formula; symmetry; system; method; remark; result
zinc-blende GaP; F-43m; N on P's site, charge 0, atom: Ga with 1 N at 2.05 Å and 3 P at 2.40 Å, 2.1 Å from the defect; PBEsol ΔSCF on r2SCAN geometries; such values missed their lab check, which had only other elements; E_B(Ga 2p) − E_B(Ga 2p, perfect crystal) 0.22 eV
low-density a-InGaZnO₄ model with ρ = 5.24 g·cm⁻³; -; "Ga atom (with a share of the trapped electrons; neighbours O at 1.85, 1.92 and 1.93 Å; nearest metal Ga at 2.42 Å; 3.63 Å from the defect) at interstitial H (charge -1; as a hydroxyl; nearest metals Zn at 2.5 Å, Ga at 2.7 Å, In at 2.9 Å, Ga at 3.3 Å and Ga at 3.6 Å)"; HSE06 ΔSCF on r2SCAN geometries; "not checked against measurements; a learned potential made the glass; metals trap two of the electrons, and in HSE06 such forms are almost never as stable as charge +1; includes a lasting rearrangement of the glass; without the cell's charged background, about 0.2 eV higher per unit of positive charge"; Ga 2p core-level shift (CLS) from the mean Ga binding energy in the pristine film -0.23 eV
monoclinic Ga₂O₃; -; oxygen divacancy, charge 0, on the O site with 3 Ga at 1.84 to 1.94 Å, atom: Ga with 3 O at 1.89 to 1.93 Å and 1 Ga at 2.49 Å, 1.6 Å from the defect; PBEsol ΔSCF on r2SCAN geometries; such values missed their lab check, which had only other elements; "Ga 2p core-level shift relative to the same site in the perfect crystal -0.30 eV; ΔE_B(Ga 2p) relative to the perfect-crystal Ga site average -0.24 eV"
In-Ga-Zn oxide (amorphous, 1:3:2 metal atomic ratio); -; "Ga atom (with a share of the trapped electrons; neighbours O at 1.89, 1.90 and 1.96 Å; nearest metal Ga at 2.49 Å; 2.37 Å from the defect) at interstitial H (charge -1; as a hydroxyl; nearest metals Zn at 2.3 Å, Ga at 2.4 Å, Ga at 2.4 Å, In at 2.8 Å and In at 3.2 Å)"; HSE06 ΔSCF on r2SCAN geometries; "not checked against measurements; a learned potential made the glass; metals trap two of the electrons, and in HSE06 such forms are almost never as stable as charge +1; includes a lasting rearrangement of the glass; without the cell's charged background, about 0.2 eV higher per unit of positive charge"; Ga 2p core-level shift (CLS) from the mean Ga binding energy in the pristine film 0.04 eV
amorphous GaZnO_x (Ga/Zn = 5/1); -; "Ga atom (neighbours O at 1.88, 1.88, 1.90 and 2.28 Å; H at 1.61 Å; nearest metal Ga at 2.97 Å; 1.61 Å from the defect) at an O vacancy holding one H (charge +1; as H on metal; the missing O was bonded to 3 Ga; nearest metals Ga at 1.8 Å, Ga at 2.2 Å, Ga at 2.4 Å, Ga at 3.3 Å and Ga at 3.5 Å)"; LAK ΔSCF on r2SCAN geometries; "not checked against measurements; a learned potential made the glass; without the cell's charged background, about 0.2 eV higher per unit of positive charge"; Ga 2p core-level shift (CLS) from the mean Ga binding energy in the pristine film 0.32 eV
Al₂O₃ film on the In₀.₅Ga₀.₅As(110) substrate; -; "Ga atom (bonded to 3 As at 2.43 to 2.46 Å; 1.1 Å into the In0.5Ga0.5As from the interface) in a stack"; PBEsol ΔSCF on HSE06 geometries; "atoms' shifts narrowly missed their lab check; one small model of the interface; the alloy is an ordered stand-in"; "core-level shift (CLS) of Ga 2p from its mean binding energy at interior sites of the In₀.₅Ga₀.₅As 0.25 eV; initial-state contribution to the Ga 2p core-level shift relative to the mean line inside the In₀.₅Ga₀.₅As 0.13 eV; final-state part of the Ga 2p CLS (vs. In₀.₅Ga₀.₅As interior mean) 0.12 eV"
amorphous HfO₂ film on amorphous InGa₃Zn₂O₈; -; "Ga atom (bonded to 5 O at 1.89 to 2.03 Å; 2.1 Å from the defect's centre; 2.5 Å into the amorphous InGa3Zn2O8 from the interface) at an O vacancy (charge 0; 2.5 Å into the amorphous InGa3Zn2O8 from the interface) in a stack"; PBEsol ΔSCF on HSE06 geometries; "atoms' shifts narrowly missed their lab check; one small model of the interface"; "Ga 2p BE shift vs. the same atom without the defect 0.25 eV; initial-state component of the Ga 2p CLS vs. the same atom in the defect-free cell 0.60 eV; final-state contribution to the Ga 2p core-level shift relative to the same atom without the defect -0.35 eV"
In-Ga-Zn oxide (amorphous, 1:1:2 metal atomic ratio); -; "Ga atom (neighbours O at 1.81, 1.83 and 1.84 Å; H at 1.65 Å; nearest metal Zn at 2.91 Å; 1.65 Å from the defect) at an O vacancy holding one H (charge -1; as H on metal; the missing O was bonded to 1 In, 1 Ga and 2 Zn; nearest metals Zn at 2.0 Å, Ga at 2.0 Å, In at 2.1 Å, Zn at 2.3 Å and Zn at 3.4 Å)"; r2SCAN ΔSCF; "not checked against measurements; a learned potential made the glass; it may ionize in a larger cell; metals trap two of the electrons, and in HSE06 such forms are almost never as stable as charge +1; without the cell's charged background, about 0.2 eV higher per unit of positive charge"; Ga 2p core-level shift (CLS) from the mean Ga binding energy in the pristine film -0.20 eV